Calculated properties

formula & system & method & remark & unsigned ¹¹⁵In QCC (C_Q), avg. of 9 In sites [MHz] & smallest ¹¹⁵In NMR quadrupolar coupling magnitude C_Q among 9 sites where the atom in question is indium [MHz] & largest ¹¹⁵In NMR quadrupolar coupling magnitude C_Q among 9 sites where the atom in question is indium [MHz] & variability (1 SD) in the magnitude of the ¹¹⁵In QCC (C_Q) across 9 In-occupied sites [MHz] & size of the quadrupole coupling C_Q of ¹¹⁵In (mean over the 5 sites where it's bonded to 4 O and 1 H) [MHz] & size of the quadrupole coupling C_Q of ¹¹⁵In (mean over the 4 sites where it's bonded to 5 O and 1 H) [MHz] \\
\hline
InGaZnO$_4$ in a low-density amorphous state at 5.53 g/cm³ & nearest metal to an H on metal at interstitial H (charge -1) & LAK on r²SCAN geometries & such values missed their lab check, which had only other elements; a learned potential made the glass; some sites include a lasting rearrangement of the glass; most sites probably have a lower form & 227 & 106 & 501 & 155 & 289 & 150 \\